DFT results

[HSE06 under pressure (with r2SCAN's cells and pressures)] Cd2AuScTe4 (R-3m): HSE06 band gap volume deformation potential = 3.35 eV
[r2SCAN+rVV10] HBO2 (Pna21): computed minimum direct band gap = 7.81 eV
[r2SCAN] ilmenite-type MnSnO3 (R-3): formation energy from the elements = -1.87 eV/atom
[r2SCAN] TiRuSi (Ima2): net spin moment = 0.00 μB/atom
[r2SCAN+rVV10] PtBiSb (Pca21): ρ_calc = 12.10 g cm⁻³, formation energy with respect to competing phases = 11 meV atom⁻¹, E_coh per atom = 4.21 eV/atom, DOS at the Fermi level = 0.18 per eV per atom
[r2SCAN+rVV10] Li2Mn3Te4 (I-42m): volume = 28.5 Å3/atom
[r2SCAN+rVV10] Cu2HfCl4F2 (Fmmm): net spin moment = 0.00 μB/atom
[r2SCAN] HfOsSi (P-62m): ρ_calc = 14.08 g cm⁻³, formation energy with respect to competing phases = 18 meV atom⁻¹, E_coh per atom = 7.27 eV/atom, DOS at the Fermi level = 0.40 per eV per atom
[r2SCAN+rVV10] Na2IrO4 (C2/c): computed minimum direct band gap = 0.81 eV
[PBE] CrPt6Ge (Fm-3m): formation energy from the elements = -0.24 eV/atom
[r2SCAN+U] LaYNi2O6 (R3): volume = 11.0 Å3/atom
[PBE] Gd2MnO6 (I-42m): ρ_calc = 6.02 g cm⁻³, formation energy with respect to competing phases = 35 meV atom⁻¹, E_coh per atom = 5.86 eV/atom, DOS at the Fermi level = 0.54 per eV per atom
[G₀W₀@r2SCAN (with r2SCAN's spin-orbit coupling added)] scheelite-type NaIO4 (I41/a): computed min. direct gap (G0W0, incl. SOC) = 5.05 eV, computed G₀W₀+SOC gap difference E_g(direct) − E_g(fundamental) = 0.01 eV
[r2SCAN] LiTbO2 (R-3m): ρ_calc = 6.62 g cm⁻³, formation energy with respect to competing phases = 111 meV atom⁻¹
[r2SCAN] MnMo2O4 (P2): volume = 11.3 Å3/atom
[r2SCAN] MgSiN2 (R-3m): ρ_calc = 3.98 g cm⁻³, formation energy with respect to competing phases = 291 meV atom⁻¹, E_coh per atom = 5.07 eV/atom [experimental value: MgSiN2 (Pna21): density 3140 kg/m³ (ceramic, 300 K)]
[r2SCAN] VCo5Pt2 (Amm2): formation energy from the elements = -0.20 eV/atom
[r2SCAN+U] NiAlF6 (P4/mmm) (remark: the magnetic order is undecided): net spin moment = 0.12 μB/atom
[an optimally tuned hybrid (PBE-based)] Ca3AsN (Pnma): tuned short-range Hartree–Fock exchange fraction = 30.9 %, spatial spread of the Wannier orbital on which the hybrid functional is tuned = 3.39 Å²
[r2SCAN] WRu2Be (Fm-3m): net spin moment = 0.00 μB/atom
[r2SCAN] In2SnS4 (Fd-3m): ρ_calc = 4.40 g cm⁻³, formation energy with respect to competing phases = 106 meV atom⁻¹, E_coh per atom = 3.42 eV/atom [experimental value: In11Sn5.5S22 (alloy): density 4.99 g/cm³ (single crystal, monoclinic, a = 1563.6 pm cell, X-ray)]
[r2SCAN+U] FeSbO4 (Pmn21): ρ_calc = 5.91 g cm⁻³ [experimental value: FeSbO4 (rutile, P42/mnm): density 6 g/cm³ (powder)]
[r2SCAN] EuMn2B6 (Immm): ρ_calc = 6.44 g cm⁻³, formation energy with respect to competing phases = 0 meV atom⁻¹, E_coh per atom = 5.59 eV/atom, DOS at the Fermi level = 0.32 per eV per atom
[r2SCAN] Gd2Ni2Pb (P4/mbm): max. atomic moment = 7.09 μ_B, saturation magnetic polarisation J_s = 1.63 T, absolute value of the spin polarization at E_F = 35 %, energy change from FM to the most stable non-FM ordering = 0.0 meV per magnetic atom
[HSE06] LiFeO2 (Pnnm): max. atomic moment = 3.98 μ_B, saturation magnetic polarisation J_s = 0.00 T, energy change from FM to the most stable non-FM ordering = -183 meV per magnetic atom [experimental value: LiFeO2 (tetragonal, I41/amd): ordered moment 4.5 μB (for Fe, 77 K)]
[HSE06] Ba2(BO3)Br (P-3m1): computed minimum direct band gap = 4.89 eV
[r2SCAN+rVV10] Cu4NiTiSe4 (I-4): net spin moment = 0.00 μB/atom
[PBE] BaSr2Bi2 (P-3m1): volume = 45.2 Å3/atom
[r2SCAN] NaRhGeO4 (Pmc21): net spin moment = 0.00 μB/atom
[r2SCAN] LaLuF6 (Pmc21): ρ_calc = 6.73 g cm⁻³, formation energy with respect to competing phases = 38 meV atom⁻¹, E_coh per atom = 6.10 eV/atom
[HSE06] AgP2 (P21/c): computed bandgap = 1.21 eV
[PBE] Sc2PdPt3Al2 (Pn-3m): volume = 16.3 Å3/atom